[PBEsol] Co8 Fe3 Ir3 [#65]: mean density of states in a window of roughly ±0.4 eV centred on EF = 1.300 states/eV per atom, spin polarization near the Fermi level = -19.61 %, largest atomic spin magnetic moment = 2.550 μB
[WC] HfMo2TiO8 [P2/m]: mean density of states in a window of roughly ±0.4 eV centred on EF = 0.431 states/eV per atom, spin polarization near the Fermi level = 79.67 %, largest atomic spin magnetic moment = 1.516 μB
[r2SCAN] Pt4Ag2InGa [P4/mmm], -2% biaxial strain in the (001) plane: mean density of states in a window of roughly ±0.4 eV centred on EF = 0.277 states/eV per atom, strain energy = 7.634 meV/atom, half-trace of the in-plane stress tensor (compression negative) = -3.587 GPa
[optPBE-vdW] Ge4 Pd1 V7 [#164], on the lattice of PdNi7Ge4: mean density of states in a window of roughly ±0.4 eV centred on EF = 0.897 states/eV per atom
[HSE06] Cr1 In4 Mg1 Se8 [#160]: mean density of states in a window of roughly ±0.4 eV centred on EF = 0.133 states/eV per atom, spin polarization near the Fermi level = 45.77 %, largest atomic spin magnetic moment = 3.498 μB
[PBEsol] Ta3NbFe4Co4Ga4 [P-43m], -1.5% biaxial strain in the (111) plane: mean density of states in a window of roughly ±0.4 eV centred on EF = 0.613 states/eV per atom, spin polarization near the Fermi level = 49.17 %, largest atomic spin magnetic moment = 0.566 μB, half-trace of the in-plane stress tensor (compression negative) = -6.813 GPa
[PBEsol] Co1 Fe1 Ga1 Ru1 [#131]: mean density of states in a window of roughly ±0.4 eV centred on EF = 0.692 states/eV per atom, spin polarization near the Fermi level = 15.66 %, largest atomic spin magnetic moment = 2.788 μB, ΔE relative to the F-43m configuration = -7.732 meV/atom
[PBEsol] Cu1 Dy1 Pb1 [#129]: mean density of states in a window of roughly ±0.4 eV centred on EF = 2.342 states/eV per atom, spin polarization near the Fermi level = -74.47 %, largest atomic spin magnetic moment = 4.691 μB, ΔE relative to the F-43m configuration = 387.6 meV/atom